Calculated properties

According to LDA+U+SOC, CuGe₃NiO₈ in Cm (remark: doubtful: it includes the strain energy of another functional's geometry) has an energy relative to the composition-weighted average of Ni₂Ge₃O₈ and Cu₂Ge₃O₈ in their C2/m forms of 0.620 meV/atom.